Simulation summary

| crystal | symmetry | system | theory | remark | result |
|---|---|---|---|---|---|
| BaLaFeTaO₆ | I4̄ | - | r2SCAN-L | - | electron spin polarization in an energy window around E_F -100 % |
| ordered Zr₀.₅Ti₀.₅N | Cm | - | LDA | doubtful: it includes the strain energy of another functional's geometry | energy relative to the ordered C2 structure -8.969 meV per atom |
| CaSnCd₂O₄ | Aem2 | - | PBEsol | - | ρ 6.630 g cm⁻³; average nearest-neighbour interatomic distance 2.214 angstrom; a-axis lattice constant 9.304 angstrom; lattice parameter b 7.072 angstrom; lattice parameter c 6.816 angstrom |
| palmierite-type Ba₃Nb₂O₈ | - | - | optB88-vdW | doubtful | harmonic mean of the directional hole effective masses 2.005 mₑ |
| GaAlBSb₃ | Cc | P1 chemical order, 71% hetero-pairs | PBEsol | - | bulk modulus K 65 GPa |
| Hf3SnO8 | R-3m | at 15 GPa | r2SCAN | - | calculated bandgap 3.94 eV |
| half-Heusler MgCuSb | F-43m | -1.5% biaxial strain in the (001) plane | r2SCAN | without LO-TO splitting | highest Γ-point phonon frequency 227 cm^-1 |
| Cs₂InF₅ | P4/mmm | - | LDA | doubtful: it includes the strain energy of another functional's geometry | E_f -2.86 eV per atom |
| ordered Ba₀.₅Ca₀.₅SnO₃ | P4/mmm | - | evGW0@r2SCAN | - | calculated bandgap 3.42 eV |
| Fe3Co3Pd4 | P3m1 | - | rVV10 | - | total magnetic moment per atom 1.43 Bohr magnetons per atom |
| ordered Cd₀.₇₅Zn₀.₂₅S₀.₅Te₀.₅ | P3m1 | - | r2SCAN | without LO-TO splitting | highest Γ-point phonon frequency 308 cm^-1 |
| ZnHgV₂O₇ | C2 | C2 chemical order, 33% hetero-pairs | r2SCAN | - | average volume per atom 13.7 Å3/atom |